Simulation summary

DFT-r2SCAN predicts that orthorhombic MoVLiO₄ (Imma, no. 74) has a net magnetic moment μ of 0.00 μ_B/atom.